DFT results

HISS run on O vacancy with added H near the amorphous SiO2/amorphous InGaZnO4 interface, within non-crystalline SiO2, 1.5 Å from interface no. 2 (remark: one site in one model; not checked against measurements) finished: H binding energy at fixed charge state q = +1 (free-atom reference, positive = bound) = 3.81 eV
optB88-vdW//rev-vdW-DF2 run on NiAl(100) (Al termination) with an adlayer of pentane-2,4-dionate, 1.0 nm² cell, acac: acetylacetonate (remark: not checked against measurements) finished: E_f/adsorbate (mean) at 1.0 per nm², gas references CH4, H2O and H2 = 1.46 eV, E_f/adsorbate (mean) at 2.0 per nm², gas references CH4, H2O and H2 = 1.52 eV, E_f/adsorbate (mean) at 3.0 per nm², gas references CH4, H2O and H2 = 1.67 eV, E_f/adsorbate (mean) at 4.0 per nm², gas references CH4, H2O and H2 = 2.42 eV